Calculated properties

When holes in ZnTiO3 in R-3c is calculated with r2SCAN+SOC, the largest ratio of power factor to scattering time at room temperature is 20 ×10¹⁰ W/(m K² s), the largest ratio of power factor to scattering time at 600 K is 53 ×10¹⁰ W/(m K² s) and the largest ratio of power factor to scattering time at 900 K is 78 ×10¹⁰ W/(m K² s).

When holes in β-AuSe in C2/m is calculated with HSE06+SOC, the largest ratio of power factor to scattering time at room temperature is 10 ×10¹⁰ W/(m K² s), the largest ratio of power factor to scattering time at 600 K is 29 ×10¹⁰ W/(m K² s) and the largest ratio of power factor to scattering time at 900 K is 48 ×10¹⁰ W/(m K² s).